Formula  Symmetry  Theory  Result
ZnYPd₂  P4/mmm, No. 123  r²SCAN+rVV10  density of electronic states g(E) within roughly 0.2 eV on either side of the Fermi level 0.392 states/eV per atom; mean Fermi velocity ⟨vF⟩ 6.377 10⁵ m/s
MoRu₅  P6̄2m, No. 189  AM05  density of electronic states g(E) within roughly 0.2 eV on either side of the Fermi level 0.791 states/eV per atom